crystal; symmetry; theory; result
Sc5As4P; I4/m; DFT-r2SCAN; "3d orbital population per Sc atom (occupied states) 1.8; 4s orbital population per As atom (occupied states) 1.6; occupied As 4s band centre relative to EF -10.69 eV; 4p orbital population per As atom (occupied states) 4.1; occupied As 4p band centre relative to EF -2.60 eV; 3p orbital population per P atom (occupied states) 4.1"
Ca3Au7Si4; Imm2; DFT-r2SCAN; "unscreened intraband plasma energy 3.88 eV; minimum unscreened ħω_p over polarizations 2.99 eV; lowest plasmon excitation energy 13.10 eV; plasmonic figure of merit −ε′/ε″ at 633 nm 0.05; opaque-surface solar absorptance α_sol 43 %; light transmittance τv of a 10 nm layer 24 %"
Y6NiAl2; P-62m, hexagonal; DFT-r2SCAN; "logarithmic derivative of the magnetic moment with respect to volume 0.15; bulk modulus under hydrostatic loading 56.8 GPa"
BaMgGaSn2; I-4m2, tetragonal; DFT-r2SCAN; "5p orbital population per Ba atom (occupied states) 6.0; occupied Ba 5p band centre relative to EF -14.16 eV; 4s orbital population per Ga atom (occupied states) 1.3; occupied Ga 4s band centre relative to EF -6.28 eV; 4p orbital population per Ga atom (occupied states) 2.3; occupied Ga 4p band centre relative to EF -3.38 eV"
FrPd2S3; R-3m; r2SCAN+rVV10; energy offset between the first and second valence bands 0.00 eV
Hf2Rh5Ir; Pbam; DFT-r2SCAN; "real permittivity ε′ at 633 nm -11; absorptive part ε2 of the complex permittivity for 633 nm light 22"
RuGe4P4; P1, triclinic; DFT-r2SCAN; "me* at 9° from the (010) plane normal 0.19 m0; electron effective mass at 19° from [10−1] 0.27 m0; electron effective mass at 8° from [101] 0.85 m0"
BaHgSnS4; Pnn2, orthorhombic; r2SCAN+rVV10; "5p orbital population per Ba atom (occupied states) 6.0; occupied Ba 5p band centre relative to the VBM -11.82 eV; 5d orbital population per Hg atom (occupied states) 9.9; occupied Hg 5d band centre relative to the VBM -6.15 eV; 5s orbital population per Sn atom (occupied states) 1.2; occupied Sn 5s band centre relative to the VBM -8.14 eV"
TaPd4Pt4; I4/mmm, tetragonal; DFT-r2SCAN; average interband ε₂ between 800 and 2500 nm 45
WMoB2; Amm2, orthorhombic; DFT-r2SCAN; heat of formation -0.4 eV atom⁻¹
RbAcCr2O8; P-3m1; DFT-r2SCAN; "closest Cr–O contact distance 1.59 Å; closest Ac–O contact distance 2.48 Å; closest Rb–O contact distance 3.05 Å"
Ti2RhN; R-3m, rhombohedral; DFT-r2SCAN; "3d orbital population per Ti atom (occupied states) 2.7; occupied Ti 3d band centre relative to EF -2.86 eV; 4d orbital population per Rh atom (occupied states) 8.3; occupied Rh 4d band centre relative to EF -2.91 eV; 2p orbital population per N atom (occupied states) 4.1; occupied N 2p band centre relative to EF -5.67 eV"
AgZn5; Amm2, orthorhombic; DFT-r2SCAN; "bandwidth of hyperbolic dispersion 0.00 eV; average interband ε₂ between 800 and 2500 nm 34"
CoP2O7; P2_1, monoclinic; r2SCAN+U; heat of formation -1.9 eV atom⁻¹
Zr5VRu4; P4/mmm; DFT-r2SCAN; atomic volume 18 Å³ per atom
HfZr2NiRu2Al3; Amm2, orthorhombic; DFT-r2SCAN; "closest Ni–Al contact distance 2.43 Å; closest Ru–Al contact distance 2.72 Å; closest Hf–Ru contact distance 2.73 Å; closest Zr–Ru contact distance 2.75 Å"